DFT results

Q: What does LAK on r2SCAN geometries give for an O atom (bonded to 3 In and 1 Zn at 2.00 to 2.29 Å) in amorphous In-Zn oxide (In:Zn = 5:1) (defect-free, quenched sample 1) (remark: such values missed their lab check; a learned potential made the glass)?
A: The electric quadrupole coupling constant C_Q of the O-17 nucleus is -2.16 MHz.